formula  space group  case  functional  remark  result  experimental value
Sc6Zr3S2O  C2/m  -  PBEsol  -  calculated band gap 0.0 eV  -
TaTi2Hf3N6 (010) surface  C2/m, #12  14.0 Å film  HSE06  doubtful: it includes the strain energy of another functional's geometry  surface energy 2.6 J/m²  -
Ti3Se5  P-1, #2  -  BEEF-vdW  -  density of states within about 0.4 eV of the Fermi level 0.655 states/eV per atom  -
potassium uranate (001) surface  I4/mmm, #139  13.2 Å film  r2SCAN  -  surface energy 0.2 J/m²  -
Hg3SSe2  Cc  Zn substituting for Hg (site 3 of 3), 1 in 18  HISS  -  calculated widest gap near the Fermi level 0.481 eV; calculated gap between filled and empty levels 0.481 eV  -
alpha-vanadium(V) oxide (100) surface  -  8.8 Å film  r2SCAN  -  electron affinity 5.7 eV  V2O5 (Pmmn): electron affinity = 6.46 eV
Al2Ga6NP7  Pm, #6  neutral gallium-site vacancy (site 4 of 6), 32-atom cell, from the pure elements  r2SCAN  -  formation energy 4.8 eV  -
LuLi2KSb2  P-3m1, #164  substitutional hafnium on the lutetium site, 1 in 4  r2SCAN  -  lattice constant a 4.607 Å; lattice constant c 8.587 Å; mean distance from the doped site to its 12 nearest neighbours 3.142 Å; change in volume per atom -1.627 %  -
Al8Ir2Ge (010) surface  C2/m, #12  7.1 Å film  r²SCAN+SOC  doubtful: it includes the strain energy of another functional's geometry  surface energy 1.3 J/m²  -
NbVSi  Pnma  (001) surface, 15.7 Å film  HSE06  -  density of states within about 0.2 eV of the Fermi level 0.395 states/eV per atom  -
CuPt3Y2  P63/mmc, #194  substitutional tantalum on the yttrium site, 1 in 12  r2SCAN  -  lattice constant a 5.475 Å; lattice constant c 8.286 Å; mean distance from the doped site to its 16 nearest neighbours 3.145 Å; change in volume per atom -0.801 %  -
AgCuY2Se4  Pm, #6  -  HSE06  -  calculated band gap 2.1 eV  -
RuTa5 (100) surface  C2/m, #12  4.8 Å film  r2SCAN  -  surface energy 3.3 J/m²  -
Al2Ir (001) surface  Cmcm, #63  23.1 Å film  BEEF-vdW  doubtful: it includes the strain energy of another functional's geometry  surface energy 1.8 J/m²  -
Pd2Pt2Ca2P3  I-4m2, #119  -  r2SCAN  doubtful: it includes the strain energy of another functional's geometry  formation energy -1.1 eV per atom  -
Pd3YMg2  P4/mmm, #123  -  HSE06  -  density of states within about 0.4 eV of the Fermi level 0.363 states/eV per atom  -
BiZrHf  Pnma, #62  substitutional lead on the bismuth site, 1 in 8  HSE06  -  density of states within about 0.4 eV of the Fermi level 0.604 states/eV per atom  -
Nb2CN (11-20) surface  P63/mmc, #194  7.8 Å film  MS-PBEl  -  work function 3.4 eV  -
Zn3CdSe2Te2 (11-20) surface  P3m1, #156  4.2 Å film  LDA  doubtful: it includes the strain energy of another functional's geometry  surface energy 0.3 J/m²  -
Al5Ni2PtCo2  P4mm, #99  neutral aluminum-site vacancy (next to 8 Co), 40-atom cell  PBEsol  -  density of states within about 0.4 eV of the Fermi level 0.445 states/eV per atom  -
MgLa2Al  Fm-3m  (110) surface, 5.4 Å film  r²SCAN+SOC  -  density of states within about 0.2 eV of the Fermi level 1.432 states/eV per atom  -
Al2Ga5As5Sb2  P1, #1  neutral arsenic interstitial, 28-atom cell, from the pure elements  AM05  doubtful: it includes the strain energy of another functional's geometry  formation energy 2.8 eV  -
Rh2KP2 (101) surface  I4/mmm, #139  3.7 Å film  vdW-DF3-opt1  -  density of states within about 0.2 eV of the Fermi level 0.927 states/eV per atom  -
GaPdO2  P63/mmc, #194  substitutional silicon on the gallium site, 12.5% Si  PBEsol  -  density of states within about 0.4 eV of the Fermi level 0.228 states/eV per atom  -